Calculated properties

| formula | symmetry | functional | result |
|---|---|---|---|
| Ta$_3$PtN | Cmcm | DFT (r2SCAN) | V$_{zz}$(N) -0.59 ×10²¹ V/m²; EFG asymmetry (N) 0.28; magnitude of e²qQ/h at the N site 0.293 MHz; maximum nitrogen nuclear quadrupole resonance (NQR) frequency 0.241 MHz |
| NaCeTi$_2$O$_6$ | Pmn2$_1$ | r²SCAN+U | largest sphere-integrated spin magnetisation 0.89 Bohr magnetons; average spin splitting within 1 eV below the valence band maximum 0.001 eV; average spin splitting within 1 eV above the conduction band minimum 0.009 eV; energy of the lowest competing magnetic order relative to the lowest altermagnetic order -0.1 meV per magnetic atom |